Formula, Space group, Case, Functional, Remark, Result
splitting of adsorbed SiHCl into adsorbed SiCl and one hydrogen adatom on the silicon-terminated (210) face of HfSi (axis lengths b < c < a), -, -, harmonic transition-state theory on RPBE//rev-vdW-DF2, -, "log10 k_f(200 °C) in s⁻¹ 8.2; log10 k_f(300 °C) in s⁻¹ 9.0; log10 k_f(400 °C) in s⁻¹ 9.7; log₁₀(k_−1/s⁻¹), reverse step, per site with θ = 1 for each reacting adsorbate, T = 300 °C 11.5"
"In-Ga-Zn oxide (amorphous, 3:1:1 metal atomic ratio)", -, "O atom (bonded to 4 In; 2.37 Å from the defect) at an O vacancy holding one H (charge +1; as H on metal; the missing O was bonded to 2 In and 1 Zn; nearest metals In at 1.8 Å, Zn at 1.9 Å, In at 2.1 Å, In at 3.3 Å and Zn at 3.4 Å)", DFT-r2SCAN, such values missed their lab check; a learned potential made the glass; includes a lasting rearrangement of the glass, ¹⁷O quadrupolar coupling constant C_Q 1.80 MHz; asymmetry parameter η of the electric field gradient tensor 0.11
amorphous In-Ga-Zn oxide (In:Ga:Zn = 10:1:1), -, "In atom (neighbours O at 2.10, 2.16, 2.17 and 2.36 Å; H at 1.85 Å; nearest metal Zn at 2.96 Å; 1.85 Å from the defect) at an O vacancy holding one H (charge -1; as H on metal; the missing O was bonded to 3 In and 1 Zn; nearest metals In at 1.7 Å, In at 2.0 Å, In at 2.3 Å, In at 3.5 Å and In at 3.9 Å)", DFT-r2SCAN, "not checked against measurements; a learned potential made the glass; it may ionize in a larger cell; metals trap two of the electrons, and in HSE06 such forms are almost never as stable as charge +1; without the cell's charged background, about 0.2 eV higher per unit of positive charge; with the core hole its sign may differ", "In 1s XPS binding energy shift (initial-state approximation) referenced to the mean of all In sites in the defect-free film 0.40 eV; ΔE_B(In 1s, initial state) with respect to the same site in the defect-free cell 0.47 eV"
"In-Ga-Zn oxide (amorphous, 1:1:2 metal atomic ratio)", -, "In atom (neighbours O at 2.08, 2.12, 2.17 and 2.42 Å; H at 1.73 Å; nearest metal Zn at 3.05 Å; 1.73 Å from the defect) at an O vacancy holding two H (charge 0; as two H on metals; the missing O was bonded to 3 In and 1 Zn; nearest metals In at 2.1 Å, Zn at 2.3 Å, In at 2.5 Å, In at 2.6 Å and Zn at 3.4 Å)", DFT-r2SCAN, "such values missed their lab check, which had only other elements; a learned potential made the glass; includes a lasting rearrangement of the glass", quadrupole coupling constant C_Q of ¹¹⁵In -447 MHz; asymmetry parameter η of the electric field gradient tensor 0.65
the gas-phase dissociation Ta(NtBu)(NMe2)3⁻ → Ta(NMe2)3⁻ + NtBu, -, -, ωB97M-V//ωB97X-D3(BJ), not checked against measurements; the ion is at best metastable, E_diss at 0 K 5.96 eV
"tetragonal (P42/nmc) phase of HfO2 doped with Al on 6.25% of cation sites, with 1.56% of the O sites vacant for charge compensation", -, "in-plane lattice fixed to the polar phase's (111) plane at -1% biaxial strain, most stable orientation of this phase, one Hf30Al2O63 special quasirandom structure", DFT-r2SCAN, "the same calculation in r2SCAN+rVV10 missed its lab check; the tetragonal cell is distorted, and is tetragonal only on average", relative energy with respect to the ferroelectric Pca2_1 film 11.4 meV per formula unit
surface reaction N2H4(ads) → 2 NH2(ads) on Rh(111) with CH2CHCH2 preadsorbed at a coverage of 2.0 nm⁻², -, supercell area of 1.01 nm², harmonic transition-state theory on r2SCAN+rVV10//rev-vdW-DF2, the same calculation in rev-vdW-DF2 missed its lab check on clean surfaces' barriers; the slab's lower magnetic state isn't used, "log10 k_f(200 °C) in s⁻¹ 8.8; log10 k_f(300 °C) in s⁻¹ 9.4; log10 k_f(400 °C) in s⁻¹ 9.8; log₁₀(k_−1/s⁻¹), reverse step, per site with θ = 1 for each reacting adsorbate, T = 300 °C -4.7"
bare AlN(10-10), -, "surface Al atom (bonded to 3 N, and to Cl of the adsorbate; 0.1 Å above the adsorbate-free surface's top heavy atom) beside reacted SiCl4 (split into Cl3Si (on Al and N) and Cl (on Al)), coverage 1.08 per nm²", r2SCAN on r2SCAN+rVV10 geometries, other products may be lower, ground-state Bader charge of Al 2.41 e; Bader charge of Al with the core hole (hole charge included) 2.66 e
"benzaldehyde adsorbed on Si(100)-(2×1), with one OH and one H on each dimer, and every OH on the same side of the row", -, "coverage 0.85 per nm², reacted: its O on 1 Si, 1 of its C on 1 Si, inserted into a surface bond, and in the surface 1 Si-Si bond opened", ωB97M-V//r2SCAN+rVV10, not checked against measurements; other products may be lower, reactive adsorption energy relative to the gas-phase molecule (negative = exothermic) -1.95 eV
additional beryllium atom in the amorphous InGaZnO4 matrix, -, E_F halfway between the valence and conduction band edges, DD-PBE0 on r2SCAN geometries, not checked against measurements; a learned potential made the glass, most stable charge state 2 e
Si-doped tetragonal ZrO2 (P42/nmc) with 6.25% of the cation sites substituted, -, "in-plane lattice fixed to the polar phase's (001) plane at -1% biaxial strain, most stable orientation of this phase, one Zr30Si2O64 special quasirandom structure", r2SCAN+rVV10, "this method missed its lab check; the tetragonal cell is distorted, and is tetragonal only on average", relative energy with respect to the ferroelectric Pca2_1 film -44.0 meV per formula unit
interstitial F in non-crystalline In-Zn oxide of metal ratio In:Zn = 1:5, -, "at a site where it rests at charge -1 as a fluoride ion, with F bonded to Zn at 2.03 Å, Zn at 2.13 Å, Zn at 2.46 Å, Zn at 2.47 Å, In at 2.63 Å, Fermi level at the conduction band minimum, against ½F2", DFT-HSE06, a learned potential made the glass; not checked against measurements; one site in one model; includes a lasting rearrangement of the glass, "defect formation energy, q = -1 -2.59 eV"
dissociative electron capture by gaseous GeClI to give GeCl + I⁻, -, -, ωB97M-V//ωB97X-D3(BJ), not checked against measurements, 0 K thermochemical limit for the reaction -0.28 eV
the reaction Ti(N(CH3)2)4(g) + 2 SiH4(g) → TiSi2(s) + 4 CH3NCH2(g) + 6 H2(g), -, -, ωB97M-V with measured sublimation enthalpies and rev-vdW-DF2's formation energy of the solid, this method missed its lab check, reaction enthalpy at 298 K 3.35 eV
NbRhSi, Pnma, r2SCAN-optimized geometry with lattice parameters b < a < c, LAK, -, "a-axis ρ₀λ figure of merit in the constant-mean-free-path approximation 58.4 ×10⁻¹⁶ Ω m²; (ρ₀λ)_b, constant mean free path 43.5 ×10⁻¹⁶ Ω m²; resistivity–mean free path product for transport along c, constant-λ approximation 55.7 ×10⁻¹⁶ Ω m²; resistivity × mean free path (constant MFP, based on direction-averaged conductivity) 51.7 ×10⁻¹⁶ Ω m²"
Al3Ir, P63/mmc, r2SCAN-optimized geometry, PBEsol + Boltzmann transport with a constant relaxation time, the same calculation in r2SCAN missed its lab check on Hall coefficients for a constant mean free path; a component's sign depends on the scattering that is assumed, "low-field Hall coefficient R_0 for H ∥ a at T = 295 K 7.33 ×10⁻¹⁰ m³/C; low-field ordinary Hall coeff. (295 K, B ∥ c, n-type negative) 17.4 ×10⁻¹⁰ m³/C; ordinary R_H at 295 K (low-field limit, directional average, negative if electron-like) 10.7 ×10⁻¹⁰ m³/C"
amorphous InGaZnO4 cooled from the melt at 270 K/ps, -, "In atom (bonded to 5 O at 2.07 to 2.33 Å) (the lower in coupling of 2 such), defect-free, melt-quenched sample 4", LAK on r2SCAN geometries, "such values missed their lab check, which had only other elements; a learned potential made the glass", quadrupole coupling constant C_Q of ¹¹⁵In 150 MHz
interstitial Cl inside the layer in free-standing monolayer BiOCl, -, -, DFT-HSE06, the defect holds the carrier little better than the perfect sheet does; the same atoms are lower as another defect; such values missed their lab check, trap level E_t − E_v (2+/+) 0.05 eV; trap depth E_c − E_t (2+/+) 3.72 eV; vacuum-aligned ε(+2/+1) -8.13 eV
one N atom replacing one O atom in amorphous Ga-Zn oxide (Ga:Zn atomic ratio 1:1), -, "oxygen site, original nearest neighbors: Ga 1.83 Å, Zn 1.97 Å, Zn 2.07 Å, Zn 2.31 Å", DFT-HSE06, "a learned potential made the glass; not checked against measurements, and a related check on crystals missed; the RPA puts such levels lower in energy; one site in one model", trap depth E_c − E_t (+/-) 1.30 eV
surface reaction HF(ads) → F(ads) + H(ads) on Ir(211), -, -, harmonic transition-state theory on RPBE//rev-vdW-DF2, -, "log10 k_f(200 °C) in s⁻¹ 9.4; log10 k_f(300 °C) in s⁻¹ 9.8; log10 k_f(400 °C) in s⁻¹ 10.1; log₁₀(k_−1/s⁻¹), reverse step, per site with θ = 1 for each reacting adsorbate, T = 300 °C 4.2; reactive sticking coefficient at 300 °C (log10) -4.1"
reaction Cu(CO)3(g) → Cu(CO)2(g) + CO(g), -, -, ωB97M-V//ωB97X-D3(BJ), not checked against measurements, BDE at 0 K 0.83 eV
gas-phase dissociation RhCp(CO)(CNMe) → RhCp(CO) + CNMe, -, CNMe: methyl isocyanide, B2GP-PLYP-D3(BJ)//ωB97X-D3(BJ), not checked against measurements; a ground state's spin is unsure, BDE at 0 K 2.58 eV
gaseous CFBrI2, -, name: bromofluorodiiodomethane, binary-encounter-Bethe (BEB) theory on Hartree-Fock orbitals with an ωB97M-V threshold, not checked against measurements, ⟨σ_ion v⟩ for Maxwellian electrons at kT_e = 2 eV 6.2e-16 m³/s; ⟨σ_ion v⟩ for Maxwellian electrons at kT_e = 3 eV 4.7e-15 m³/s; ⟨σ_ion v⟩ for Maxwellian electrons at kT_e = 5 eV 2.8e-14 m³/s; ⟨σ_ion v⟩ for Maxwellian electrons at kT_e = 10 eV 1.3e-13 m³/s
aqueous-phase hydrolysis of the Si-N linkage by H3O⁺ in the Si(OH)3-NHBH2 cluster representing SiBN, -, "3 additional explicit H₂O, etchant at 1 mol L⁻¹, associative reaction path", LC-ωPBE-D3(BJ)/SMD//B3LYP-D4, "this method missed its lab check; probably too high, as the hydronium must stay beside the bond; ωB97M-V's Si-N barriers are far below those from measured etch rates", "Gibbs free energy barrier at 25 °C (largest rise from the reactants or any preceding minimum) 95.4 kJ/mol; log10 k (Eyring, per bond, k in s⁻¹, 25 °C, 1 M etchant) -3.9"